Computed values

formula & case & functional & remark & decadic logarithm of the rate of uptake on H-terminated Si normalised to that on SiO₂ (lower bound, 150 °C) & decadic logarithm of the rate of uptake on H-terminated Si normalised to that on SiO₂ (lower bound, 250 °C) & decadic logarithm of the rate of uptake on H-terminated Si normalised to that on SiO₂ (lower bound, 350 °C) & upper bound on log₁₀[r_uptake(H-terminated Si)/r_uptake(SiO₂)] at T = 150 °C & upper bound on log₁₀[r_uptake(H-terminated Si)/r_uptake(SiO₂)] at T = 250 °C & upper bound on log₁₀[r_uptake(H-terminated Si)/r_uptake(SiO₂)] at T = 350 °C \\
\hline
H-Si(100) (2×1, singly terminated dimer atoms) relative to a-SiO₂ at a surface OH coverage of 4.1 nm⁻² & initial uptake of RuO4 with no inhibitor, precursor partial pressure 10 Pa & transition-state theory on HSE06-D3(BJ)//r2SCAN+rVV10 (no better than guessing on published processes) & r2SCAN+rVV10 missed its lab check on sticking probabilities; first steps on ideal surfaces, not a film's selectivity; one patch of a glass that a learned potential made; the limits are for a further step that takes 1 s or no time; the slab has a lower form; this approach missed its lab check on selectivity; uptake on H-terminated Si may be too high & 13.4 & 11.6 & 10.4 & 25.0 & 23.3 & 22.2 \\